Calculated properties

Q: What does RPBE ΔSCF on r²SCAN+rVV10 geometries give for a surface Ru atom (bonded to 9 Ru, and to C and Hf of the adsorbate; 0.1 Å above the adsorbate-free surface's top heavy atom) beside intact adsorbed HfCp2Cl2 on bare Ru(0001) surface (surface coverage 0.99 nm⁻²) (remark: its lab check passed, but had no case like this; partly dissociated, with a bond stretched by over 18%)?
A: The core-level Ru 3d5/2 binding energy (from the Fermi level, calibrated to one measured line) is 279.69 eV and the core-level Ru 3d5/2 binding-energy shift (relative to the substrate's own line) is -0.31 eV.

Q: What does HSE06 on r²SCAN geometries give for an O atom (bonded to 3 Ga; 2.78 Å from the defect) at interstitial H (charge -1; as a hydroxyl; nearest metals Ga at 2.4 Å, Ga at 2.5 Å, Ga at 2.7 Å, Ga at 2.7 Å and Ga at 2.8 Å) in amorphous Ga2O3 (remark: such values missed their lab check; a learned potential made the glass; metals trap two of the electrons)?
A: The quadrupole coupling C_Q of ¹⁷O is 5.67 MHz.

Task: estimate the HSE06 on r²SCAN+rVV10 geometries result for antipolar orthorhombic (Pbca) Hf0.5Zr0.5O2 with Sr on 3.12% of the cation sites and compensating vacancies on 1.56% of the O sites (clamped to the polar phase's (001) plane at 0% biaxial strain, in its own lowest orientation, one quasi-random Zr16Hf15SrO63 cell) (remark: not checked against measurements).
Answer: calculated band gap (counting any defect levels) 5.6 eV

Q: What does optB86b-vdW on r²SCAN geometries give for vacancy-mediated Os diffusion in Al$_2$Au (#225) (occupying the Al lattice site, associated with a missing Al atom) (remark: not checked against measurements)?
A: The solute-vacancy binding energy (positive if they attract) is 1.71 eV.

Q: What does r2SCAN meta-GGA give for an O atom (bonded to 1 In and 2 Ga; 3.84 Å from the defect) at interstitial H (charge +1; as a hydroxyl; nearest metals Ga at 2.3 Å, In at 2.6 Å, In at 2.8 Å, Ga at 3.1 Å and In at 3.2 Å) in a-InGaZnO (In:Ga:Zn = 2:1:1) (remark: not checked against measurements; a learned potential made the glass; includes a lasting rearrangement of the glass; without the cell's charged background, about 0.2 eV higher per unit of positive charge; with the core hole its sign may differ)?
A: The initial-state O 1s binding-energy shift (relative to its element's mean in the defect-free film) is 0.34 eV and the initial-state O 1s binding-energy shift (relative to the same atom without the defect) is 0.16 eV.

Task: estimate the optB88-vdW//rev-vdW-DF2 result for cyclopentadienyl transfer from adsorbed Al(CH$_3$CH(CH$_2$)CH$_3$)(Cp) to the Al/Ru-terminated RuAl(110) surface to leave adsorbed Al(CH$_3$CH(CH$_2$)CH$_3$) (remark: the same calculation in rev-vdW-DF2 missed its lab check; an adsorbate's ring lies on the surface, and has nearly left its metal).
Answer: activation barrier from the adsorbed reactant 0.10 eV

Q: What does r²SCAN+rVV10 give for trimethylsilyl chloride adsorbed on the bare (110) surface of GaSb (not dissociated, surface concentration 0.63E14 cm-2)?
A: The shortest bond from adsorbate Cl to surface Ga is 2.72 Å and the largest change in Si-Cl bond length on adsorption is 0.048 Å.

Task: estimate the HSE06 hybrid DFT result for the Ta-Sc pair (Ta$_{Hf}$–Sc$_{Hf}$) in ordered Hf$_{0.5}$Zr$_{0.5}$O$_2$ (#7) (ordered alloy, lowest-energy configuration for each charge state) (remark: the supercell may bias an open shell's anisotropy; not checked against measurements).
Answer: change in formation energy at a hydrostatic volume change of -1.5% (charge +1, Fermi level at the valence band top) -61 meV, change in formation energy at a hydrostatic volume change of +1.5% (charge +1, Fermi level at the valence band top) 44 meV, change in formation energy at -2% biaxial strain in the (001) plane (charge +1, Fermi level at the valence band top) -173 meV, change in formation energy at +2% biaxial strain in the (001) plane (charge +1, Fermi level at the valence band top) 64 meV, change in formation energy at -1% strain under uniaxial stress along [100] (charge +1, Fermi level at the valence band top) -15 meV and change in formation energy at +1% strain under uniaxial stress along [100] (charge +1, Fermi level at the valence band top) 2 meV

Task: estimate the rev-vdW-DF2 result for the reaction AlCpI2* → AlI2* + (Cp)* on Al/Cu-terminated η2-CuAl(001) (axes b < c < a) (remark: this method missed its lab check).
Answer: energy of the transition state relative to the gas-phase reactant -1.72 eV

Q: What does PBEsol on HSE06 geometries give for a Mn dopant on a Ga site (Mn$_{Ga}$) in zinc-blende GaP (#216) (charge 0, spin 2, about C3v symmetry, nucleus: P with 3 Ga at 2.34 to 2.35 Å and 1 Mn at 2.40 Å, 2.4 Å from the atom with the most spin, mean of 3 alike)?
A: The net spin on the atom (in its Voronoi cell) is 0.029 electrons.

Q: What does optB88-vdW//rev-vdW-DF2 give for HCOOH* dissociation to COOH* + H* on F/Rh(111) with 9.9 F atoms/nm² (cell cross-section 1.01 nm^2) (remark: the same calculation in rev-vdW-DF2 missed its lab check on clean surfaces' barriers; the barrier may be too high, as the path starts above the reactants' lowest state)?
A: The activation barrier from the adsorbed reactant is 1.19 eV and the reverse activation barrier from the separately adsorbed products is 0.79 eV.

Q: What does LAK on r²SCAN geometries give for a Zn atom (bonded to 4 O at 1.96 to 2.04 Å) (the lower in coupling of 2 such) in amorphous oxide of In and Zn in the atomic ratio 1:5 (sample 3, generated by quenching, no defect introduced) (remark: such values missed their lab check; a learned potential made the glass)?
A: The quadrupole coupling C_Q of ⁶⁷Zn is -17.5 MHz.

Task: estimate the r²SCAN + T-matrix and Boltzmann transport result for a Re dopant on a C site (Re$_{C}$) in 3C-SiC (net charge +1, 2 unpaired e⁻, Re relaxes away from the ideal site, no scattering by free electrons or holes) (remark: this method missed its lab check on dopants that give free carriers; the defect's scattering is probably a little low; leaves out scattering by the defect's spin or reorientation).
Answer: threshold defect concentration (lowering the lattice thermal conductivity at 300 K by 10%) 1.2e+18 cm⁻³ and threshold defect concentration (lowering the lattice thermal conductivity at 300 K by 50%) 2.5e+19 cm⁻³

Task: estimate the optB86b-vdW result for a bilayer of BiTeI (Te-Bi-I from the bottom) in AbC CbA stacking (registry given bottom first, anions in caps) (remark: not checked against measurements; sensitive to the choice of valence shells).
Answer: energy relative to AbC AcB stacking 94.81 meV per unit cell and interlayer spacing between the facing atomic planes 3.972 Å

Q: What does RPBE//rev-vdW-DF2 give for the surface reaction SiHCl$_3$_ad → SiCl$_3$_ad + H_ad on Si-terminated Mo$_3$Si(110) in the presence of 5.9 coadsorbed I per nm² (cell cross-section 1.35 nm^2) (remark: the barrier may be too high, as the path starts above the reactants' lowest state; the layer rearranges into a higher form than its reference, and a lower one may exist)?
A: The energy of the transition state relative to the gas-phase reactant is 2.88 eV.

Task: estimate the DD-PBE0 on HSE06 geometries result for S on O's site next to a vacancy of O in monoclinic HfO2 (P21/c) (charge -1, spin 1/2, on the O site with 3 Hf at a mean 2.08 Å and the O site with 3 Hf at a mean 2.08 Å, about C1 symmetry, nucleus: Hf with 7 O at 2.07 to 2.26 Å, 3.09 Å from the atom with the most spin) (remark: hardly checked against measurements for such a metal; this charge is never the stable one; the orbital term is left out, and may be large; the isotropic part lacks core polarization).
Answer: isotropic ¹⁷⁷Hf hyperfine coupling a -15.6 MHz and axial ¹⁷⁷Hf hyperfine coupling b (A∥ = a + 2b) 6.60 MHz

Task: estimate the r²SCAN with semicore states result for a Ga atom (bonded to 4 O at 1.81 to 1.90 Å) (the 3rd highest in coupling of 3 such) in a-InGaZnO (In:Ga:Zn = 1:4:1) (sample 6, generated by quenching, no defect introduced) (remark: such values missed their lab check; a learned potential made the glass; the sign means little, as η is near 1).
Answer: quadrupole coupling C_Q of ⁷¹Ga -18.4 MHz

Task: estimate the PBEsol on HSE06 geometries result for As on Ga's site next to Sn on Ga's site in zinc-blende GaAs (F-43m) (charge 0, spin 1/2, about Cs symmetry, nucleus: Ga with 4 As at 2.45 to 2.46 Å, 8.1 Å from the atom with the most spin, mean of 2 alike) (remark: the isotropic part lacks core polarization).
Answer: isotropic ⁶⁹Ga hyperfine coupling a 64.2 MHz and axial ⁶⁹Ga hyperfine coupling b (A∥ = a + 2b) 0.76 MHz

Q: What does r²SCAN on r²SCAN+rVV10 geometries give for a surface Si atom (bonded to 4 Ni and Si, and to Al of the adsorbate; 0.1 Å above the adsorbate-free surface's top heavy atom) beside intact adsorbed AlHMe2 on clean (010)-oriented NiSi surface (Pnma convention, b shorter than a and c) (surface coverage 0.89 nm⁻²) (remark: the thin slab distorts; the surface is metastable, as it has a lower form; partly dissociated, with a bond stretched by over 18%; at best metastable, as a reacted form is lower)?
A: The Bader charge of Si (ground state) is -0.26 e and the Bader charge of Si (with the core hole, counting its charge) is -0.91 e.

Task: estimate the transition-state theory with Eckart tunneling on PW6B95-D3(BJ)//ωB97X-D3(BJ) (ωB97X-V for some structures) result for the gas-phase ligand exchange Mo((CH3)3CN)2(N(CH3)2)2 + AlH3 → MoH((CH3)3CN)2(N(CH3)2) + AlH2(N(CH3)2) (remark: not checked against measurements; in ωB97M-V at 300 °C it's limited by collisions, so only an upper bound; overstated, as the saddle lies below the reactants; the pair may be trapped as a complex).
Answer: log10 of the rate constant in cm³ molecule⁻¹ s⁻¹ (100 °C, high-pressure limit) -9.4, log10 of the rate constant in cm³ molecule⁻¹ s⁻¹ (200 °C, high-pressure limit) -9.3, log10 of the rate constant in cm³ molecule⁻¹ s⁻¹ (300 °C, high-pressure limit) -9.3 and log10 of the rate constant in cm³ molecule⁻¹ s⁻¹ (400 °C, high-pressure limit) -9.2

Task: estimate the HSE06 hybrid DFT result for the Ge-Ge pair (Ge$_{Al}$–Ge$_{Al}$) in wurtzite AlN (#186) (most favourable atomic arrangement for each defect charge) (remark: not checked against measurements).
Answer: relaxation volume (charge 0) 8.9 Å³, slope of the formation energy with tensile biaxial strain in the (001) plane (charge 0) -28 meV/%, slope of the formation energy with tensile strain under uniaxial stress along [100] (charge 0, minimum over orientations) -14 meV/% and slope of the formation energy with tensile strain under uniaxial stress along [100] (charge 0, maximum over orientations) -2 meV/%

Q: What does r²SCAN+rVV10 give for the etch reaction MgCl2(s) + dmpe(g) → MgCl2(dmpe)(g) (dmpe = 1,2-bis(dimethylphosphino)ethane) of MgCl$_2$ (bulk) (R-3m)?
A: The overall reaction energy per atom removed is 0.83 eV.

Q: What does r²SCAN+rVV10 give for a regular Si-N bond near the interface of nitrided SiO$_2$ on Si(001) (1.5 Å into the amorphous SiO2 from interface 1, total charge 0, reaction: Si-N + NH3 → Si-NH2 + H-N) (remark: one path at one site in one model; the bonds that change differ from those named; not checked against measurements)?
A: The energy of the initial state relative to the neutral site alone and NH3 in the gas is 1.13 eV, the energy of the transition state relative to the neutral site alone and NH3 in the gas is 1.87 eV and the energy of the final state relative to the neutral site alone and NH3 in the gas is 1.63 eV.

Task: estimate the LAK on r²SCAN geometries result for a Ga atom (neighbours O at 1.84, 1.85 and 1.85 Å; H at 1.67 Å; nearest metal Zn at 2.86 Å; 1.67 Å from the defect) at an O vacancy holding one H (charge 0; as H on metal; the missing O was bonded to 2 Ga and 1 Zn; nearest metals Ga at 2.1 Å, Ga at 2.5 Å, Zn at 2.7 Å, Ga at 3.4 Å and In at 3.4 Å) in amorphous InGaZnO4 of low density (5.24 g/cm³) (remark: not checked against measurements; a learned potential made the glass; the isotropic part lacks core polarization; this form is never the stable one in HSE06).
Answer: isotropic ⁶⁹Ga hyperfine coupling 294 MHz, principal ⁶⁹Ga hyperfine value (smallest in size) 278 MHz, principal ⁶⁹Ga hyperfine value (middle in size) 279 MHz and principal ⁶⁹Ga hyperfine value (largest in size) 324 MHz